First-principles data

Cs4SiCN4 (C2/m) / DFT (PBEsol) (remark: doubtful) / mean clamped-ion dielectric constant 3.484 / n_∞ (orientational average) 1.866
cubic Ba₂TiPdO₆ (Fm3̄m) / DFT (PBEsol) (remark: doubtful) / mean clamped-ion dielectric constant 10.27 / mean phonon thermal conductivity κ_ph at a temperature of 300 K 6.055 W/(m K) / orientation-averaged phonon thermal conductivity at 300 K for isotopically pure material 6.089 W/(m K) / n_∞ (orientational average) 3.205
trigonal CsPbTlCl₆ (P312), biaxially strained by +2% in the (112̄0) plane / DFT (PBEsol) / mean clamped-ion dielectric constant 3.032 / n_∞ (orientational average) 1.741
triclinic Cs₂Se₂O₅ (P1) / DFT (PBEsol) / mean clamped-ion dielectric constant 2.517 / n_∞ (orientational average) 1.586